With r2SCAN+rVV10, we obtain for K3Np2PuS6 (C2/m) a K 3p orbital occupancy per atom of 6.0, a normalized first moment of the occupied K 3p projected density of states about the VBM of -14.42 eV, a Np 6d orbital occupancy per atom of 1.9, a Np 5f orbital occupancy per atom of 4.1, a normalized first moment of the occupied Np 5f projected density of states about the VBM of -0.65 eV and a Pu 6d orbital occupancy per atom of 2.0.
With r2SCAN, we obtain for MgO6RuYb2 (R-3) an O 2p orbital occupancy per atom of 5.0 and a normalized first moment of the occupied O 2p projected density of states about the VBM of -3.94 eV.
With r2SCAN, we obtain for HfZr3C2 (P-3m1) a Hf 5d orbital occupancy per atom of 2.8, a DOS-weighted average of E − E_F over occupied Hf 5d states of -2.31 eV, a Zr 4d orbital occupancy per atom of 2.9, a DOS-weighted average of E − E_F over occupied Zr 4d states of -2.25 eV, a C 2p orbital occupancy per atom of 3.3 and a DOS-weighted average of E − E_F over occupied C 2p states of -3.36 eV.
With r2SCAN, we obtain for AlCu4In3Se8 (P1) a Cu 3d orbital occupancy per atom of 9.8, a normalized first moment of the occupied Cu 3d projected density of states about the VBM of -1.73 eV, an In 5s orbital occupancy per atom of 1.1, a normalized first moment of the occupied In 5s projected density of states about the VBM of -6.62 eV, an In 5p orbital occupancy per atom of 1.5 and an Al 3p orbital occupancy per atom of 1.6.